Task: estimate the r2SCAN on HSE06 geometries result for Ga$_\text{Mg}$–Va$_\text{O}$ in magnesium monoxide (MgO) (#225) (charge 0, spin 1/2, about C4v symmetry, nucleus: O with 6 Mg at 2.10 to 2.11 Å, 4.51 Å from the atom with the most spin, mean of 4 alike) (remark: the sign means little, as η is near 1).
Answer: electric quadrupole interaction constant eQV_zz/h of O-17 -0.20 MHz

Q: What does r2SCAN on HSE06 geometries give for C$_\text{O}$–Sc$_\text{Hf}$ in hafnium dioxide (HfO$_{2}$) (#29) (charge 0, spin 1/2, on the O site with 3 Hf at a mean 2.10 Å, about C1 symmetry, nucleus: Hf with 7 O at 2.03 to 2.25 Å, 4.64 Å from the atom with the most spin) (remark: this charge is never the stable one; the electron may be partly the host's own)?
A: The net spin within the atom's Voronoi cell is 0.004 electrons.

Q: What does ωB97M-V//ωB97X-D3(BJ) give for the NbCl$_{4}$ + CF$_{3}$⁺ product channel in the gas-phase dissociation of Nb(CF$_{3}$)Cl$_{4}$⁺ (remark: not checked against measurements)?
A: The energy of dissociation at 0 K is 1.20 eV.

Q: What does HSE06 on r2SCAN geometries give for Y-substituted InP (F-43m, In-site dopant fraction 6.25%, dopant concentration 1.2×10²¹ cm⁻³) (neutral dopants in a periodic supercell, lattice constants fixed at the undoped r2SCAN+rVV10 values, without SOC) (remark: not checked against measurements)?
A: The ratio of free-carrier concentration in the host bands to dopant concentration is 0.00, the theoretical host bandgap before doping is 1.389 eV and the theoretical bandgap from the top of the filled bands to the bottom of the empty bands in the doped cell, on the sampled k-mesh is 1.655 eV.

Q: What does HSE06 ΔSCF on r2SCAN+rVV10 geometries give for a C atom (bonded to 2 H, C and Ga; one of 3 alike) of intact adsorbed GaEt3 on pristine anatase TiO$_{2}$(101) (at a coverage of 0.86/nm²) (remark: not checked against measurements)?
A: The ΔBE(C 1s) relative to C bonded to 2 H, C and Ga in gaseous GaEt3 is -1.02 eV.

Q: What does r2SCAN-D4/SMD//B3LYP-D4 give for NH$_{3}$-mediated hydrolytic cleavage of the Si–Si bond of the silicon model cluster SiHF$_{2}$-SiH$_{3}$ in water (associative pathway, 3 additional explicit waters, etchant concentration 1 mol/L) (remark: this method missed its lab check)?
A: The Gibbs free energy barrier at 25 °C (largest rise from the reactants or any preceding minimum) is 49.6 kJ/mol and the log10 of the pseudo-first-order Eyring rate constant per bond in s⁻¹ at 25 °C and 1 mol/L etchant is 4.1.

Task: estimate the DFT-r2SCAN result for Be$_\text{Ga}$ in zinc-blende gallium(III) antimonide (#216) (-1 charge state, T$_{d}$ symmetry).
Answer: average distance between the defect Be and its 4 neighbouring Sb atoms in a supercell of 64 lattice sites sampled at a single k-point 2.487 Å and net spin magnetic moment 0 μB

Task: estimate the RPBE ΔSCF on r2SCAN+rVV10 geometries result for an F atom (bonded to Si, and to Ir of the surface) of intact adsorbed SiMe3F on Ir(111) surface with a 1/4 ML (2×2) oxygen overlayer in fcc hollow sites (at a coverage of 0.98/nm²) (remark: not checked against measurements).
Answer: core-level F 1s binding-energy shift (relative to F bonded to Si in gaseous SiMe3F, after adding the adsorbate-free surface's work function) -0.83 eV

Task: estimate the DFT-HSE06 result for Mn$_\text{Ga}$–O$_\text{N}$ in wurtzite gallium mononitride (#186) (charge 0, spin 5/2, about Cs symmetry, nucleus: Ga with 4 N at 1.91 to 1.97 Å, 3.19 Å from the atom with the most spin, mean of 2 alike) (remark: the isotropic part lacks core polarization).
Answer: ⁶⁹Ga principal hyperfine coupling constant (smallest in magnitude) 8.28 MHz, ⁶⁹Ga principal hyperfine coupling constant (second largest in magnitude) 8.99 MHz and ⁶⁹Ga principal hyperfine coupling constant (largest in magnitude) 10.7 MHz

Task: estimate the DFT-HSE06 result for a Ga vacancy near the interface of Al2O3 on As-terminated In0.5Ga0.5As(001) (2.4 Å into the In0.5Ga0.5As from interface 2, the lower As-terminated (001) face of In0.5Ga0.5As against Al2O3, at a site bonded to 4 As) (remark: one site in one model; one charge is only metastable; not converged with the cell's size; this method missed its lab check).
Answer: -2/-3 CTL relative to the In$_{0.5}$Ga$_{0.5}$As VBM 0.74 eV, conduction band minimum of In$_{0.5}$Ga$_{0.5}$As minus the (-2/-3) charge transition level -0.22 eV, (-2/-3) charge transition level above the VBM of amorphous Al$_{2}$O$_{3}$ 4.32 eV and energy from the -2/-3 transition level up to the amorphous Al$_{2}$O$_{3}$ CBM 1.11 eV

Q: What does rev-vdW-DF2 give for the reaction Rh(EtCp)(chd)* → Rh(cyclo[C(CHCH3)CHCHCHCH])(chd)* + H* on Rh(111) precovered with 7.6 O per nm² (1.57 nm² cell, chd: 1,3-cyclohexadiene) (remark: this method missed its lab check on clean surfaces' barriers; the layer has a lower arrangement that the search missed; the barrier may be too high, as the path starts above the reactants' lowest state; counts from the reactant's rearranged layer; the top may be too high, as its layer is in a higher form than the reactant's; the search may have missed a lower arrangement of the layer; it binds differently on the clean surface)?
A: The change in apparent activation energy relative to the clean surface, both measured from the gas phase is 0.60 eV.

Task: estimate the r2SCAN-D4//ωB97X-D3(BJ) result for an intermediate species in the vapor-phase ligand exchange of Ga(C$_{2}$H$_{5}$)$_{3}$ with Ga(CH$_{3}$)$_{3}$ producing Ga(C$_{2}$H$_{5}$)$_{2}$(CH$_{3}$) and Ga(C$_{2}$H$_{5}$)(CH$_{3}$)$_{2}$ (singlet state, off-pathway, with both old and new bonds present) (remark: not checked against measurements).
Answer: enthalpy relative to the separated reactants at 298 K -32.9 kJ/mol

Q: What does DFT-HSE06 give for Ga$_\text{Zr}$–Ta$_\text{Zr}$ in monoclinic zirconium oxide (#14) (charge +1, spin 1/2, about C1 symmetry, nucleus: Ta with 7 O at 1.95 to 2.26 Å, part of the defect, 4.1 Å from the atom with the most spin) (remark: transition-metal guests' couplings missed their lab check; a lower, rearranged state exists; the isotropic part lacks core polarization; in a test radical the isotropic part was over 25% off the all-electron value)?
A: The tantalum-181 axial hyperfine constant (A∥ − a)/2 is 0.26 MHz.

Q: What does transition-state theory on r2SCAN+rVV10 give for the reaction La-O + H2 → La-H + H-O of one molecule with one La-O bond in La$_{2}$O$_{3}$ with an amorphous structure (attack on La bonded to 7 O, cleaving one typical 2.41 Å bond to O that links 3 La, at 104° and 122° to that bond) (remark: not checked against measurements; a learned potential made the glass; other bonds change too; the attacked bond doesn't fully break; the product is barely a minimum; no tunnelling or back reaction)?
A: The log10(A/s⁻¹) at 25 °C (ZPE term included in A) is 14.2, the log10(A/s⁻¹) at 400 °C (ZPE term included in A) is 13.4 and the log10(A/s⁻¹) at 900 °C (ZPE term included in A) is 13.2.

Task: estimate the r2SCAN + T-matrix and Boltzmann transport result for La on Al's site in AlSb (F-43m) (neutral, La relaxed off the site, like an interstitial beside a vacancy) (remark: this method missed its lab check; rough, as an atom is too loosely held to be harmonic).
Answer: defect concentration giving Δκ$_{L}$/κ$_{L}$,0 = −10% at 300 K 1.2e+18 per cm³ and defect concentration giving Δκ$_{L}$/κ$_{L}$,0 = −50% at 300 K 1.7e+19 per cm³

Q: What does DFT-HSE06 give for La$_\text{Hf}$–Va$_\text{O}$ in ordered Hf$_{0.5}$Zr$_{0.5}$O$_{2}$ (#7) (polar orthorhombic phase, Hf and Zr in alternate (001) planes, charge 0, spin 1/2, on the O site with 2 Hf and 1 Zr at a mean 2.11 Å, about C1 symmetry, nucleus: Zr with 6 O at 2.04 to 2.23 Å, with the most spin) (remark: the isotropic part is numerically unsure by about 3 MHz; the isotropic part lacks core polarization)?
A: The zirconium-91 principal hyperfine coupling (smallest in magnitude) is -80.2 MHz, the ⁹¹Zr hyperfine interaction tensor eigenvalue of second-largest magnitude is -85.1 MHz and the A(⁹¹Zr) principal value (largest in magnitude) is -127 MHz.